Computed values

According to r2SCAN+rVV10, orthorhombic Si<sub>7</sub>C<sub>7</sub>H<sub>4</sub> (space group No. 38) has a calculated band gap of 2.11 eV.
According to hybrid DFT (HSE06), trigonal InGeAsO<sub>6</sub> (space group No. 149) has a net magnetic moment of 0.00 μB per atom.
At the DFT (r2SCAN) level, tetragonal La<sub>2</sub>NiRuGe<sub>2</sub> (space group No. 115) shows a density of 7.49 g/cm³, an energy above competing phases of 66 meV/atom, a cohesive energy of 5.12 eV/atom and a states at Fermi level of 0.44 per eV per atom.
According to DFT (r2SCAN), tetragonal NiIrSi<sub>4</sub> (space group No. 123) has a density of 7.12 g/cm³, an energy above competing phases of 4 meV/atom, a cohesive energy of 5.54 eV/atom and a states at Fermi level of 0.16 per eV per atom.
At the DFT (r2SCAN) level, tetragonal FeCo<sub>3</sub>Ga<sub>2</sub> (space group No. 123) shows a volume of 11.6 Å³ per atom.
Experimentally, AlF3 (R-3c) has a formation enthalpy of -1504 kJ/mol (298 K). According to DFT (r2SCAN), AlF3 (space group P-1) has a formation energy of -3.84 eV per atom.
According to r2SCAN+D4, WS (space group R-3m) has a formation energy of -0.37 eV per atom.
According to r2SCAN+rVV10, tetragonal CsCdAs (space group No. 129) (elements: metals) has an energy of the cheapest swap of two unlike atoms of 3.54 eV.
According to r2SCAN+rVV10, Pb9Nb5Se19 (space group Amm2) (no spin) has a volume of 25.3 Å³ per atom.
According to a fit to the RPA's screening (on r2SCAN's bands), monoclinic CsGaSe<sub>2</sub> (space group No. 15) has an inverse range of the screening of 1.14 Å⁻¹.
At the DFT (r2SCAN) level, hexagonal W<sub>2</sub>RuN (10-11) (space group No. 187) shows a surface energy of 3.39 J/m².
At the DFT (r2SCAN) level, monoclinic Pd<sub>7</sub>Te<sub>3</sub> (001) (space group No. 12) (remark: perhaps lowered by a distortion) shows a surface energy of 0.44 J/m².